Task: estimate the harmonic transition-state theory on r2SCAN+rVV10//rev-vdW-DF2 result for the reaction Al(Me-amd)* → Al* + Me-amd* on Al/Sc-terminated Al3Sc(111) (Me-amd: N,N'-dimethylacetamidinate) (remark: the same calculation in rev-vdW-DF2 missed its lab check on barriers).
Answer: log10 of the forward rate constant in s⁻¹ at 200 °C 5.1, log10 of the forward rate constant in s⁻¹ at 300 °C 6.4, log10 of the forward rate constant in s⁻¹ at 400 °C 7.4 and log10 of the site-normalized backward rate constant in s⁻¹ at unit coverages, 300 °C 6.3

Task: estimate the harmonic transition-state theory on r2SCAN+rVV10//rev-vdW-DF2 result for bond cleavage in adsorbed SiCl$_{2}$OH yielding SiClOH* + Cl* on the Mo/Si termination of tetragonal MoSi$_{2}$(110) (remark: the same calculation in rev-vdW-DF2 missed its lab check on barriers; the saddle is mainly another motion than the bond's breaking).
Answer: log10 of the forward rate constant in s⁻¹ at 200 °C 12.1, log10 of the forward rate constant in s⁻¹ at 300 °C 12.2, log10 of the forward rate constant in s⁻¹ at 400 °C 12.2 and log10 of the site-normalized backward rate constant in s⁻¹ at unit coverages, 300 °C 10.6

Task: estimate the harmonic transition-state theory on rev-vdW-DF2 result for CH$_{3}$C(C)C(CH$_{3}$)CHO(a) → CH$_{3}$C(C)C(CH$_{3}$)CO(a) + H(a) on the Ru(10$\bar{1}$5) facet (remark: this method missed its lab check on barriers).
Answer: log10 of the forward rate constant in s⁻¹ at 200 °C 8.2, log10 of the forward rate constant in s⁻¹ at 300 °C 9.1, log10 of the forward rate constant in s⁻¹ at 400 °C 9.8 and log10 of the site-normalized backward rate constant in s⁻¹ at unit coverages, 300 °C 4.2

Q: What does harmonic transition-state theory on optB88-vdW//rev-vdW-DF2 give for WO(C$_{2}$H$_{4}$)F$_{3}$(a) → WOF$_{3}$(a) + C$_{2}$H$_{4}$(a) on the tungsten (110) surface (remark: the same calculation in rev-vdW-DF2 missed its lab check on barriers)?
A: The log10 of the forward rate constant in s⁻¹ at 200 °C is 10.0, the log10 of the forward rate constant in s⁻¹ at 300 °C is 10.6, the log10 of the forward rate constant in s⁻¹ at 400 °C is 11.0 and the log10 of the site-normalized backward rate constant in s⁻¹ at unit coverages, 300 °C is 3.2.

Q: What does harmonic transition-state theory on RPBE//rev-vdW-DF2 give for the elementary step SiIN(C(CH$_{3}$)(NCH$_{3}$))(CH$_{3}$)* → SiI* + Me-amd* on the silicon-terminated (111) surface of NiSi$_{2}$ (Me-amd: N,N'-dimethylacetamidinate) (remark: a lower path, on which other bonds change too, may exist)?
A: The log10 of the forward rate constant in s⁻¹ at 200 °C is 4.3, the log10 of the forward rate constant in s⁻¹ at 300 °C is 5.9, the log10 of the forward rate constant in s⁻¹ at 400 °C is 7.0 and the log10 of the site-normalized backward rate constant in s⁻¹ at unit coverages, 300 °C is 4.0.

Task: estimate the harmonic transition-state theory on r2SCAN+rVV10//rev-vdW-DF2 result for the reaction C2H4* → 2 CH2* on Si-terminated TiSi(210) (axes b < c < a) (remark: the same calculation in rev-vdW-DF2 missed its lab check on barriers).
Answer: log10 of the forward rate constant in s⁻¹ at 200 °C 0.7, log10 of the forward rate constant in s⁻¹ at 300 °C 2.8, log10 of the forward rate constant in s⁻¹ at 400 °C 4.3, log10 of the site-normalized backward rate constant in s⁻¹ at unit coverages, 300 °C -1.2 and log10 of the probability of reaction per surface impingement from the gas at 300 °C -6.5

Task: estimate the harmonic transition-state theory on rev-vdW-DF2 result for the step Ir(CH$_{3}$NC(CH$_{3}$)NCH$_{2}$)* → Ir* + CH$_{3}$NC(CH$_{3}$)NCH$_{2}$* on the Al/Ir-terminated IrAl(110) surface (remark: this method missed its lab check on barriers; the barrier may be too low, as DFT didn't follow the whole path).
Answer: log10 of the forward rate constant in s⁻¹ at 200 °C 3.1, log10 of the forward rate constant in s⁻¹ at 300 °C 4.8, log10 of the forward rate constant in s⁻¹ at 400 °C 6.0 and log10 of the site-normalized backward rate constant in s⁻¹ at unit coverages, 300 °C 4.9

Q: What does harmonic transition-state theory on r2SCAN+rVV10//rev-vdW-DF2 give for the reaction CNH* → NH* + C* on Al/Ni-terminated NiAl(110) (remark: the same calculation in rev-vdW-DF2 missed its lab check on barriers)?
A: The log10 of the forward rate constant in s⁻¹ at 200 °C is 2.4, the log10 of the forward rate constant in s⁻¹ at 300 °C is 4.2, the log10 of the forward rate constant in s⁻¹ at 400 °C is 5.5 and the log10 of the site-normalized backward rate constant in s⁻¹ at unit coverages, 300 °C is 0.7.

Q: What does harmonic transition-state theory on RPBE//rev-vdW-DF2 give for the reaction MoH2(EtCp)* → MoH2* + (EtCp)* on Mo(110) (remark: a much lower path may exist; DFT didn't follow the whole path)?
A: The log10 of the forward rate constant in s⁻¹ at 200 °C is -8.9, the log10 of the forward rate constant in s⁻¹ at 300 °C is -5.1, the log10 of the forward rate constant in s⁻¹ at 400 °C is -2.4 and the log10 of the site-normalized backward rate constant in s⁻¹ at unit coverages, 300 °C is -1.2.

Q: What does harmonic transition-state theory on rev-vdW-DF2 give for the decomposition of chemisorbed or physisorbed CHNH to surface-bound CNH and H on Si/Ti-terminated Ti$_{5}$Si$_{3}$(0001) (remark: this method missed its lab check on barriers; the program warned about an electronic state; the barrier may be too low, as DFT didn't follow the whole path)?
A: The log10 of the forward rate constant in s⁻¹ at 200 °C is 3.3, the log10 of the forward rate constant in s⁻¹ at 300 °C is 5.1, the log10 of the forward rate constant in s⁻¹ at 400 °C is 6.3 and the log10 of the site-normalized backward rate constant in s⁻¹ at unit coverages, 300 °C is -1.3.

Q: What does harmonic transition-state theory on optB88-vdW//rev-vdW-DF2 give for the reaction SiH2Cl2* → SiH2Cl* + Cl* on Co/Si-terminated CoSi(100) precovered with 8.5 Cl per nm² (A = 1.17 nm²) (remark: the same calculation in rev-vdW-DF2 missed its lab check on clean surfaces' barriers; the surface itself rearranges; it may split as it lands; the layer rearranges into a higher form than its reference, and a lower one may exist)?
A: The log10 of the forward rate constant in s⁻¹ at 200 °C is -24.8, the log10 of the forward rate constant in s⁻¹ at 300 °C is -18.7 and the log10 of the forward rate constant in s⁻¹ at 400 °C is -14.4.

Q: What does harmonic transition-state theory on optB88-vdW//rev-vdW-DF2 give for CH$_{2}$OH(ads) → HCHO(ads) + H(ads) on Al-terminated Al$_{3}$Ta(110) (remark: the same calculation in rev-vdW-DF2 missed its lab check on barriers)?
A: The log10 of the forward rate constant in s⁻¹ at 200 °C is 7.5, the log10 of the forward rate constant in s⁻¹ at 300 °C is 8.4 and the log10 of the forward rate constant in s⁻¹ at 400 °C is 9.0.

Q: What does harmonic transition-state theory on optB88-vdW//rev-vdW-DF2 give for the decomposition of chemisorbed or physisorbed SiClI to surface-bound SiCl and I on Ni/Si-terminated NiSi(111) (remark: the same calculation in rev-vdW-DF2 missed its lab check on barriers; the surface itself rearranges; a bond is so stretched that an adsorbate may be little more than its pieces; the saddle has no imaginary mode on a rigid slab; the barrier may be too low, as DFT didn't follow the whole path)?
A: The log10 of the forward rate constant in s⁻¹ at 200 °C is 11.7, the log10 of the forward rate constant in s⁻¹ at 300 °C is 11.8 and the log10 of the forward rate constant in s⁻¹ at 400 °C is 11.8.

Task: estimate the harmonic transition-state theory on r2SCAN+rVV10//rev-vdW-DF2 result for the reaction AlH(Me-amd)* → Al(Me-amd)* + H* on Al-terminated θ-CuAl2(001) (Me-amd: N,N'-dimethylacetamidinate) (remark: the same calculation in rev-vdW-DF2 missed its lab check on barriers).
Answer: log10 of the forward rate constant in s⁻¹ at 200 °C 6.6, log10 of the forward rate constant in s⁻¹ at 300 °C 8.0, log10 of the forward rate constant in s⁻¹ at 400 °C 9.0 and log10 of the site-normalized backward rate constant in s⁻¹ at unit coverages, 300 °C 10.4

Task: estimate the harmonic transition-state theory on RPBE//rev-vdW-DF2 result for the elementary step N$_{2}$H$_{4}$* → 2NH$_{2}$* on the Rh(111) surface.
Answer: log10 of the forward rate constant in s⁻¹ at 200 °C 10.4, log10 of the forward rate constant in s⁻¹ at 300 °C 10.9, log10 of the forward rate constant in s⁻¹ at 400 °C 11.2, log10 of the site-normalized backward rate constant in s⁻¹ at unit coverages, 300 °C -0.5 and log10 of the probability of reaction per surface impingement from the gas at 300 °C -1.4

Task: estimate the harmonic transition-state theory on RPBE//rev-vdW-DF2 result for the reaction Mo(NH3)Br2* → MoBr2* + NH3* on Mo/N-terminated β-Mo2N(001).
Answer: log10 of the forward rate constant in s⁻¹ at 200 °C 3.6, log10 of the forward rate constant in s⁻¹ at 300 °C 5.3 and log10 of the forward rate constant in s⁻¹ at 400 °C 6.5

Task: estimate the harmonic transition-state theory on r2SCAN+rVV10//rev-vdW-DF2 result for CH$_{2}$C(O)CHCO(a) → CH$_{2}$C(CH)O(a) + CO(a) on the nickel (111) surface (remark: the same calculation in rev-vdW-DF2 missed its lab check on barriers).
Answer: log10 of the forward rate constant in s⁻¹ at 200 °C 4.9, log10 of the forward rate constant in s⁻¹ at 300 °C 6.4, log10 of the forward rate constant in s⁻¹ at 400 °C 7.5 and log10 of the site-normalized backward rate constant in s⁻¹ at unit coverages, 300 °C 4.0

Q: What does harmonic transition-state theory on r2SCAN+rVV10//rev-vdW-DF2 give for the splitting of SiI$_{2}$OCH(CH$_{3}$)$_{2}$* into CH$_{3}$CH(CH$_{3}$)O* and SiI$_{2}$* on the C54-TiSi$_{2}$(111) surface with silicon as the outermost layer (remark: the same calculation in rev-vdW-DF2 missed its lab check on barriers)?
A: The log10 of the forward rate constant in s⁻¹ at 200 °C is 7.0, the log10 of the forward rate constant in s⁻¹ at 300 °C is 8.0, the log10 of the forward rate constant in s⁻¹ at 400 °C is 8.8 and the log10 of the site-normalized backward rate constant in s⁻¹ at unit coverages, 300 °C is 10.0.

Task: estimate the harmonic transition-state theory on optB88-vdW//rev-vdW-DF2 result for the reaction CH2* → CH* + H* on Pt(111) (remark: the same calculation in rev-vdW-DF2 missed its lab check on barriers).
Answer: log10 of the forward rate constant in s⁻¹ at 200 °C 11.0, log10 of the forward rate constant in s⁻¹ at 300 °C 11.3, log10 of the forward rate constant in s⁻¹ at 400 °C 11.6 and log10 of the site-normalized backward rate constant in s⁻¹ at unit coverages, 300 °C 5.9

Task: estimate the harmonic transition-state theory on optB88-vdW//rev-vdW-DF2 result for the fragmentation of surface-bound SiI$_{2}$OCH(CH$_{2}$N(CH$_{3}$)$_{2}$)(CH$_{3}$) into SiI$_{2}$ and 1-dimethylamino-2-propanolate (dmap) adsorbates on δ-Ni$_{2}$Si(100) with nickel termination (lattice constants b < a < c) (dmap: 1-dimethylamino-2-propoxide) (remark: the same calculation in rev-vdW-DF2 missed its lab check on barriers; a lower path, on which other bonds change too, may exist).
Answer: log10 of the forward rate constant in s⁻¹ at 200 °C -0.6, log10 of the forward rate constant in s⁻¹ at 300 °C 1.7 and log10 of the forward rate constant in s⁻¹ at 400 °C 3.3

Task: estimate the harmonic transition-state theory on RPBE//rev-vdW-DF2 result for H* + RuCl₄* → HCl* + RuCl₃* on Al-terminated RuAl(100) (remark: only an estimate, as no saddle converged).
Answer: log10(k$_{f}$/s⁻¹) at 200 °C, per site at unit coverages -12.3, log10(k$_{f}$/s⁻¹) at 300 °C, per site at unit coverages -7.5 and log10(k$_{f}$/s⁻¹) at 400 °C, per site at unit coverages -4.1

Q: What does harmonic transition-state theory on optB88-vdW//rev-vdW-DF2 give for Co(CH$_{2}$CCH$_{2}$)(CO)$_{3}$(a) → Co(CO)$_{3}$(a) + CH$_{2}$CCH$_{2}$(a) on the cobalt (0001) surface (remark: the same calculation in rev-vdW-DF2 missed its lab check on barriers)?
A: The log10 of the forward rate constant in s⁻¹ at 200 °C is 9.2, the log10 of the forward rate constant in s⁻¹ at 300 °C is 9.9 and the log10 of the forward rate constant in s⁻¹ at 400 °C is 10.4.

Q: What does harmonic transition-state theory on r2SCAN+rVV10//rev-vdW-DF2 give for SiH$_{2}$Br$_{2}$(ads) → SiHBr$_{2}$(ads) + H(ads) on Si-terminated TaSi$_{2}$(10$\bar{1}$2) (remark: the same calculation in rev-vdW-DF2 missed its lab check on barriers; it probably has a faster way to split)?
A: The log10 of the forward rate constant in s⁻¹ at 200 °C is 13.0, the log10 of the forward rate constant in s⁻¹ at 300 °C is 13.1, the log10 of the forward rate constant in s⁻¹ at 400 °C is 13.1, the log10 of the site-normalized backward rate constant in s⁻¹ at unit coverages, 300 °C is 8.9 and the log10 of the probability of reaction per surface impingement from the gas at 300 °C is 0.0.

Task: estimate the harmonic transition-state theory on optB88-vdW//rev-vdW-DF2 result for the reaction Al(CH3)2(Cp)* → Al(CH3)(Cp)* + CH3* on Al-terminated γ-TiAl(110) (remark: the same calculation in rev-vdW-DF2 missed its lab check on barriers; the saddle has no imaginary mode on a rigid slab).
Answer: log10 of the forward rate constant in s⁻¹ at 200 °C 12.5, log10 of the forward rate constant in s⁻¹ at 300 °C 12.5, log10 of the forward rate constant in s⁻¹ at 400 °C 12.5, log10 of the site-normalized backward rate constant in s⁻¹ at unit coverages, 300 °C 10.5 and log10 of the probability of reaction per surface impingement from the gas at 300 °C 0.0